crystal  symmetry  functional  atomic volume [Å³ per atom]
AlBP2  P3m1, no. 156  PET-OMAD-S (machine-learned potential)  15.7